{"compound": "cubic GaAs", "system": "B substituting for As (BAs), q = -2", "method": "GGA-PBEsol", "d(B–Ga) for the 4 closest Ga atoms [Å]": 2.09, "B–Ga bond-stretching force constant (4 nearest Ga neighbours) [eV/Å²]": 7.6}